compound & symmetry & functional & remark & result \\
\hline
Sc2WRuC3 & Cm & DFT-r2SCAN & - & volume-normalized absorption cross section of a small nanosphere in water (400–700 nm) 16 μm²/μm³; volume-normalized absorption cross section of a small nanosphere in water (700–1350 nm) 5.5 μm²/μm³ \\
Ba12In3O4 & Im-3 & r2SCAN+rVV10 & - & CIE L* 68; CIELAB a* -1; CIE 1976 b* coordinate 0.00; CIELAB chroma C* 1 \\
SrPt2GaSn & P21/m & DFT-r2SCAN & - & Bader partial charge averaged over Sr sites 1.45 e; Bader partial charge averaged over Pt sites -1.24 e; Bader partial charge averaged over Ga sites 0.45 e; Bader partial charge averaged over Sn sites 0.58 e \\
Sc2Ti2O5Se2 & I4/mmm & DFT-r2SCAN & - & mean atoms-in-molecules (AIM) basin volume for Sc 10.0 Å^3; mean atoms-in-molecules (AIM) basin volume for Ti 7.3 Å^3; mean atoms-in-molecules (AIM) basin volume for O 14.2 Å^3; mean atoms-in-molecules (AIM) basin volume for Se 31.6 Å^3 \\
CaAg3Zn2 & Cmcm & DFT-r2SCAN & - & free-carrier plasma frequency 5.28 eV; rms band velocity at the Fermi level 7.88 ×10⁵ m/s; product of resistivity and mean free path 14.7 ×10⁻¹⁶ Ω m²; smallest principal plasma frequency 3.86 eV; ħω_p (max) 6.03 eV; ρλ along the most favorable axis 11.5 ×10⁻¹⁶ Ω m² \\
ZrTa3Nb4 & P4/mmm & DFT-r2SCAN & - & reflectivity for light of wavelength 450 nm 48 %; reflectivity for light of wavelength 550 nm 43 %; reflectivity for light of wavelength 633 nm 57 %; reflectivity for light of wavelength 650 nm 61 % \\
C12H18N2S4 & P21/c & r2SCAN+rVV10 & - & mean atoms-in-molecules (AIM) basin volume for C 8.8 Å^3; mean atoms-in-molecules (AIM) basin volume for H 6.3 Å^3; mean atoms-in-molecules (AIM) basin volume for N 15.3 Å^3; mean atoms-in-molecules (AIM) basin volume for S 25.9 Å^3 \\
Hf3ZrAg2 & P4mm & DFT-r2SCAN & - & Bader partial charge averaged over Ag sites -1.19 e \\
MoCoSi & P21/m & DFT-r2SCAN & - & volume per atom 12.5 Å³/atom \\
Ba3Pd4Sb4 & C2/m & r2SCAN+rVV10 & - & free-carrier plasma frequency 2.95 eV; rms band velocity at the Fermi level 4.49 ×10⁵ m/s; product of resistivity and mean free path 26.4 ×10⁻¹⁶ Ω m²; smallest principal plasma frequency 2.01 eV; ħω_p (max) 3.61 eV; ρλ along the most favorable axis 19.1 ×10⁻¹⁶ Ω m² \\
La2YRu & Cmcm & DFT-r2SCAN & - & CIE L* 79; CIELAB a* -1; CIE 1976 b* coordinate -2; CIELAB chroma C* 2 \\
ScZr2Pd3 & P4/mmm & DFT-r2SCAN & - & number of electrons in occupied 3d states per Sc atom 1.7; occupied Sc 3d band center relative to the Fermi level -2.49 eV; number of electrons in occupied 4d states per Zr atom 2.9; occupied Zr 4d band center relative to the Fermi level -2.35 eV; number of electrons in occupied 4d states per Pd atom 9.2; occupied Pd 4d band center relative to the Fermi level -3.79 eV \\
ScCu4Zn & F-43m & DFT-r2SCAN & metallic, and in good metals electrons carry most of the heat & bulk/shear modulus ratio 2.29; longitudinal wave speed cL 5.27 km/s; transverse elastic wave velocity vt 2.77 km/s; average sound velocity 3.10 km/s; Debye characteristic temperature 387 K; minimum lattice contribution to the thermal conductivity 1.1 W/(m K) \\
C10H19N2O4P & P21 & r2SCAN+rVV10 & - & electron effective mass m* 27.00 m0 \\
CaSn(CO3)2 & R-3 & DFT-r2SCAN & - & bulk/shear modulus ratio 3.10; longitudinal wave speed cL 5.59 km/s; transverse elastic wave velocity vt 2.66 km/s; average sound velocity 2.99 km/s; Debye characteristic temperature 377 K; minimum lattice contribution to the thermal conductivity 1.1 W/(m K) \\
zinc-blende GaBi & - & r2SCAN+rVV10 & - & interband ε2 at 3 eV 16; interband ε2 at 5 eV 9.6 \\
KF2 & C2 & DFT-r2SCAN & - & mean atoms-in-molecules (AIM) basin volume for K 19.1 Å^3; mean atoms-in-molecules (AIM) basin volume for F 16.5 Å^3 \\
Sc3MgPt2 & Pmc21 & DFT-r2SCAN & - & C44 11.2 GPa; C55 43.0 GPa; C66 23.9 GPa \\
CsCu2IBrCl & P21/m & r2SCAN + spin-orbit coupling & - & spin splitting ΔEVB 0.00 meV; k-linear spin-splitting coefficient of the valence band 0.00 eV Å; conduction-band spin splitting 0.00 meV; linear spin-splitting coefficient of the conduction band 0.00 eV Å \\
Pd4AgGa & Cmmm & DFT-r2SCAN & - & Bader partial charge averaged over Pd sites -0.18 e; Bader partial charge averaged over Ag sites 0.08 e; Bader partial charge averaged over Ga sites 0.66 e \\
La4CoCu3 & Pmm2 & DFT-r2SCAN & - & free-carrier plasma frequency 2.52 eV; rms band velocity at the Fermi level 2.70 ×10⁵ m/s; product of resistivity and mean free path 23.0 ×10⁻¹⁶ Ω m²; smallest principal plasma frequency 2.22 eV; ħω_p (max) 2.74 eV; ρλ along the most favorable axis 19.8 ×10⁻¹⁶ Ω m² \\
CoPd2Ag & R-3m & DFT-r2SCAN & - & real part of the dielectric function at 633 nm -7.4; optical dielectric constant (imaginary part, 633 nm) 18 \\
Sr2NiTaO6 & I4/m & r2SCAN+U & - & C11 289 GPa; C12 91.4 GPa; C13 116 GPa; C33 213 GPa; C44 84.0 GPa; C66 78.3 GPa \\
ZrNbO4 & I41md & DFT-r2SCAN & - & mean atomic spin moment of niobium including its induced spin density 1 μB \\